hexagonal BaRh$_3$Cd$_2$ intermetallic (No. 191) by r2SCAN -> E$_f$ -0.15 eV atom⁻¹